Calculated properties

* TiSTe (I2_12_12_1): AM05 (remark: doubtful: it includes the strain energy of another functional's geometry) formation energy -0.62 eV per atom
* PtNi3 (I4/mmm), spins ferromagnetic: SCAN+rVV10 (remark: doubtful: it includes the strain energy of another functional's geometry) formation energy -0.13 eV per atom
* Pt3AgCu4 (Pmm2): r²SCAN (remark: doubtful: it includes the strain energy of another functional's geometry) formation energy -0.08 eV per atom
* MnFeCo16 (C2/m): r²SCAN formation energy -0.04 eV per atom
* MgV3Fe8 (R3m): BEEF-vdW (remark: doubtful: it includes the strain energy of another functional's geometry) formation energy 0.01 eV per atom
* CaTiCl5 (C2/c): SevenNet-0 (machine-learned potential) formation energy -1.97 eV per atom
* NbSn3S2Se6 (P3m1): HSE06 (remark: doubtful: it includes the strain energy of another functional's geometry) formation energy -0.49 eV per atom
* Al3Si5N9O (Pbcm): r²SCAN formation energy -1.25 eV per atom
* NbSi3C4 (R3m): r²SCAN formation energy -0.14 eV per atom
* ScAl2 (P6/mmm): revTPSS formation energy -0.46 eV per atom [experiment: ScAl2 (Fd-3m): formation enthalpy = -141.6 kJ/mol (reaction calorimetry)]
* InCuSb (F-43m): r²SCAN formation energy 0.01 eV per atom
* TiRuFeGe (F-43m): PBEsol formation energy -0.61 eV per atom
* ordered HgAs0.75P1.25 (P1): r²SCAN formation energy 0.03 eV per atom
* Hf4GaC3 (P6_3/mmc): MACE-MPA-0 (machine-learned potential) formation energy -0.92 eV per atom
* Pb4CuSe2Te3 (I4mm): PET-OMat-S (machine-learned potential) formation energy -0.28 eV per atom
* InSbS2 (R3m): optB88-vdW (remark: doubtful: it includes the strain energy of another functional's geometry) formation energy -0.41 eV per atom
* Ca2YO3 (P-3m1): PBEsol formation energy -3.01 eV per atom
* MnCoGa (I4mm): rMS-RPBEl formation energy -0.27 eV per atom
* PtAl3 (P6_3/mmc): RPA@r2SCAN formation energy -0.50 eV per atom
* Ti3IrN (Pm-3m): PBEsol formation energy -1.18 eV per atom
* Zn8Se5STe2 (F222): r²SCAN formation energy -0.44 eV per atom
* La4SnPbGe4 (P4/m): optPBE-vdW formation energy -0.79 eV per atom
* MgMn2O8 (P-3m1): r2SCAN+D3(BJ) formation energy -1.51 eV per atom
* La2Li3AlSn4 (P-4m2): HSE06 (remark: doubtful: it includes the strain energy of another functional's geometry) formation energy -0.67 eV per atom
* Mg2ScZn (I4/mmm): PET-OMat-S (machine-learned potential) formation energy -0.18 eV per atom
* Fe4Pt3Mn (Pmmm): r²SCAN formation energy -0.27 eV per atom
* TiNi4Cu5 (P4/mmm): PBEsol formation energy 0.04 eV per atom
* CdMgSeTe (R3m): PET-OMat-S+D3(BJ) (machine-learned potential) formation energy -0.73 eV per atom
* Pb2ZrSnO6 (Pm): r²SCAN formation energy -2.19 eV per atom
* Hf2Ta3Si4 (P2_1/c): r2SCAN+SOC formation energy -0.81 eV per atom
* HfZr5C6 (P6/mmm): PBEsol formation energy -0.17 eV per atom
* ZnWS4 (C2/c): LDA (remark: doubtful: it includes the strain energy of another functional's geometry) formation energy -0.53 eV per atom